Simulation summary

With DFT (r2SCAN), we obtain for weberite-type NbPr3O7 a compression modulus of 136 GPa.
Calculations on the (110) surface of NiGaSn (F-43m) (no spin) with DFT (r2SCAN) yield an E_surf of 1.05 J/m².
Calculations on Pt13Eu3B2 (P6/mmm) with r2SCAN+rVV10 yield a shear modulus μ of 72 GPa and a Young's modulus of 191 GPa.
Calculations on the Heusler SnPd2Dy(111) surface with DFT (r2SCAN) yield an E_surf of 1.27 J/m².